First-principles data

- Si/Ti-terminated TiSi(210) with one Si atom 5.0 Å below the surface replaced by Br, axes b < c < a: r2SCAN+rVV10 on rescaled rev-vdW-DF2 geometries (remark: the same calculation in rev-vdW-DF2 missed its lab check on pure metals) substitution energy (Br taken from gaseous HBr minus ½ H2, Si returned to solid Si) 3.27 eV
- TiN(100) surface with one top-plane N atom replaced by Ag, Ag relaxes off the site: BEEF-vdW on rescaled rev-vdW-DF2 geometries (remark: the same calculation in rev-vdW-DF2 missed its lab check on pure metals) substitution energy (Ag taken from solid Ag, N returned to gaseous NH3 minus 3/2 H2) 1.98 eV, segregation energy (from the like site 4.3 Å deep, negative if this site is favored) -5.98 eV
- Hf substituting for W in amorphous W39Si23N38, mean over sites: RPBE on r2SCAN geometries (remark: not checked against measurements; a learned potential made the glass) substitution energy (against bulk Hf and bulk W) -1.74 eV
- La substituting for Ru in amorphous Ru46W28N26, mean over sites: PBEsol on r2SCAN geometries (remark: not checked against measurements; a learned potential made the glass; only 2 sites gave a value) substitution energy (against bulk La and bulk Ru) 0.03 eV
- Rh_Ti defect at a depth of 4.5 Å in Si-terminated C49-TiSi2(021), axes a < c < b: RPBE on rescaled rev-vdW-DF2 geometries (remark: the same calculation in rev-vdW-DF2 missed its lab check on pure metals; the real surface would probably be partly covered by its own adatoms) substitution energy (Rh taken from solid Rh, Ti returned to solid Ti) 1.58 eV
- antimony replacing one silicon atom 2.3 Å beneath the tetragonal MoSi2(110) surface terminated by molybdenum and silicon: RPBE on rescaled rev-vdW-DF2 geometries (remark: the same calculation in rev-vdW-DF2 missed its lab check on pure metals) substitution energy (Sb taken from gaseous SbH3 minus 3/2 H2, Si returned to solid Si) 1.16 eV, segregation energy (from the like site 4.5 Å deep, negative if this site is favored) -0.01 eV
- Si/Ti-terminated Ti5Si3(0001) with one Si atom 5.1 Å below the surface replaced by Zn: r2SCAN+rVV10 on rescaled rev-vdW-DF2 geometries (remark: the same calculation in rev-vdW-DF2 missed its lab check on pure metals; the slab may have a lower magnetic state) substitution energy (Zn taken from solid Zn, Si returned to solid Si) 1.81 eV
- one Pd atom filling a monovacancy 4.6 Å beneath the Ru(10-10) surface: rev-vdW-DF2 (remark: this method missed its lab check on pure metals) substitution energy (Pd taken from solid Pd, Ru returned to solid Ru) 0.44 eV